Computed values

Cs2AuI [P4/mmm] | DFT-LDA | volume: 36.2 Å³/atom
trigonal CsGeSbI6 [P312, no. 149] | DFT-LDA (remark: doubtful: it relaxed to a cell whose proportions differ from the given one's by over 8%) | volume: 44.3 Å³/atom
tetragonal indium gallium aluminum arsenide In2GaAlAs4 [I-4, no. 82] | GGA-PBEsol | lowest optical phonon at the zone centre (negative if imaginary): 58.82 cm⁻¹ | mean lattice thermal conductivity at 300 K: 14.50 W/(m K) | lattice thermal conductivity across the c axis at 300 K: 14.84 W/(m K) | lattice thermal conductivity along the c axis at 300 K: 13.81 W/(m K) | mean lattice thermal conductivity at 300 K with a single isotope of each element: 14.53 W/(m K)
GaAl3PAs3 [Pm] | PET-OMAD-S (machine-learned potential) | energy of formation: -0.43 eV/atom
Sr2IrRuFe2Sn4 [C222], on the lattice of Sr2IrRuFe2Ge4 | GGA-PBEsol | lowest optical phonon at the zone centre (negative if imaginary): -46.15 cm⁻¹
monoclinic Ag2Ga2SeSTe2 [C2, no. 5], +1% biaxial strain in the (001) plane | MACE-MPA-0 (machine-learned potential) (remark: without LO-TO splitting) | top optical phonon: 276 cm-1
rhombohedral magnesium cadmium sulfide MgCd5S6 [R3, no. 146], on the lattice of MgCd5Se6 | HISS+SOC | theoretical band gap: 2.56 eV
orthorhombic Cr-Fe-Pd-Au compound CrFePd8Au2 [Fmmm, no. 69] | GGA-PBEsol (remark: not the ground state) | energy of mixing from FePd4Au and CrPd4Au in the Pmmm structure: 12.23 meV/atom | Poisson's ratio (Hill average): 0.369 | longitudinal speed of sound in a polycrystal: 4.494 km/s | transverse speed of sound in a polycrystal: 2.048 km/s | elastic Debye temperature: 280.9 K
cubic Pt-In compound PtIn4 [Pm-3m, no. 221], on the lattice of CoIn4 | DFT-LDA | density of states within about 0.2 eV of the Fermi level: 0.452 states/eV per atom
tetragonal ruthenium cobalt nickel silicide RuCoNi2Si8 [P4/mmm, no. 123] | PET-OMat-S (machine-learned potential) | shear modulus (Hill average): 48.32 GPa | Young's modulus (Hill average): 131.6 GPa | elastic constant C11: 200.8 GPa | elastic constant C12: 139.5 GPa | elastic constant C13: 135.9 GPa | elastic constant C33: 202.6 GPa
Cu2CdGeTe4 [I-42m], +1.6% uniaxial strain along [001] | r²SCAN | energy relative to the unstrained cell: 0.874 meV/atom | uniaxial stress, positive in tension: 0.621 GPa
tetragonal Co-Pd-Pt compound Co2PdPt5 [I4/mmm, no. 139], +2.4% uniaxial strain along [001] | HISS | volume: 14.7 Å³/atom
tetragonal ordered Si0.5Ge0.5S2 [I41/a, no. 88] | GLLB-SC | hole mass (harmonic mean over directions): 1.009 m_e
tetragonal Sc-Ir-Pt-Sn compound ScIrPtSn [I-4m2, no. 119] | rev-vdW-DF2 | volume: 17.3 Å³/atom
monoclinic Li2PbGeTeS2Se [Cm, no. 8] | r²SCAN | highest zone-centre vibration of the computed cell: 384.0 cm⁻¹
rhombohedral gallium aluminum indium antimonide Ga2AlIn2Sb5 [R3m, no. 160] | r²SCAN | lowest optical phonon at the zone centre (negative if imaginary): 29.46 cm⁻¹